Simulation summary

| compound | symmetry | method | result |
|---|---|---|---|
| MgIn2Bi2 | Cm | r²SCAN+rVV10 | C11 54.3 GPa; C12 33.8 GPa; C13 35.9 GPa; C22 53.4 GPa; C23 26.8 GPa; C33 42.0 GPa |
| Mg2Pt9Cu | P4/mmm | r2SCAN meta-GGA | C11 291 GPa; C12 180 GPa; C13 179 GPa; C33 292 GPa; C44 101 GPa; C66 102 GPa |
| Nb2PtSn | P4/mmm | r2SCAN meta-GGA | C11 219 GPa; C12 208 GPa; C13 144 GPa; C33 287 GPa; C44 81.1 GPa; C66 97.0 GPa |
| beta-ZrNiH | Cmcm | r2SCAN meta-GGA | C11 226 GPa; C12 84.4 GPa; C13 154 GPa; C22 188 GPa; C23 145 GPa; C33 218 GPa |
| Ag2Cl13 | P-1 | r²SCAN+rVV10 | C11 19.6 GPa; C12 5.5 GPa; C13 5.3 GPa; C22 36.2 GPa; C23 11.7 GPa; C33 27.6 GPa |
| Sr2B2O5 | P21/c | r2SCAN meta-GGA | C11 107 GPa; C12 66.6 GPa; C13 62.5 GPa; C22 165 GPa; C23 41.0 GPa; C33 130 GPa |
| rhombohedral PdAl | - | r2SCAN meta-GGA | C11 283 GPa; C12 112 GPa; C13 104 GPa; C33 287 GPa; C44 55.3 GPa; C14 11.8 GPa |
| Pd4CuAl3 | P4/mmm | r2SCAN meta-GGA | C11 196 GPa; C12 163 GPa; C13 157 GPa; C33 198 GPa; C44 92.5 GPa; C66 93.8 GPa |